DFT results

La3AgGeS7 (space group P6_3, no. 173) / r²SCAN (remark: without LO-TO splitting) / highest optical phonon frequency at Γ: 419 cm^-1
HfAu2 (space group I4/mmm, no. 139) / r²SCAN (remark: without LO-TO splitting) / highest optical phonon frequency at Γ: 146 cm^-1
SrFe2IrO6(O2) (space group P-1, no. 2) / r²SCAN+U (remark: has imaginary modes; without LO-TO splitting) / highest optical phonon frequency at Γ: 894 cm^-1
Sr2FeF6 (space group P2_1/c, no. 14) / r²SCAN+U (remark: without LO-TO splitting) / highest optical phonon frequency at Γ: 460 cm^-1
MgTiIrGa (space group F-43m, no. 216) / r²SCAN (remark: without LO-TO splitting) / highest optical phonon frequency at Γ: 341 cm^-1
magnesium plumbide (Mg2Pb) (space group Fm-3m, no. 225) / r²SCAN (remark: without LO-TO splitting) / highest optical phonon frequency at Γ: 217 cm^-1
lutetium nickelate (LuNiO3) (space group P2_1/c, no. 14) / r²SCAN+U (remark: without LO-TO splitting) / highest optical phonon frequency at Γ: 604 cm^-1
double perovskite Ca2FeOsO6 (space group P21/c) / r²SCAN+U (remark: without LO-TO splitting) / highest optical phonon frequency at Γ: 754 cm^-1
Rb2CuBr3 (space group Pnma, no. 62) / r²SCAN+rVV10 (remark: without LO-TO splitting) / highest optical phonon frequency at Γ: 166 cm^-1
CsOH·3H2O (space group P21/c) / r²SCAN+rVV10 (remark: without LO-TO splitting) / highest optical phonon frequency at Γ: 3534 cm^-1
magnesium orthovanadate (Mg3V2O8) (space group Cmce, no. 64) / r²SCAN (remark: without LO-TO splitting) / highest optical phonon frequency at Γ: 926 cm^-1
CdZn4Se4S (space group Imm2, no. 44) / r²SCAN (remark: without LO-TO splitting) / highest optical phonon frequency at Γ: 313 cm^-1
CeVO4Cl (space group C2/m) / r²SCAN (remark: without LO-TO splitting) / highest optical phonon frequency at Γ: 906 cm^-1
Sc2Ge3 (space group Immm) / r²SCAN (remark: has imaginary modes; without LO-TO splitting) / highest optical phonon frequency at Γ: 276 cm^-1
Mg2AlVO6 (space group R3) / r²SCAN (remark: without LO-TO splitting) / highest optical phonon frequency at Γ: 803 cm^-1
CaAl2As2O7 (space group R32) / r²SCAN (remark: without LO-TO splitting) / highest optical phonon frequency at Γ: 1047 cm^-1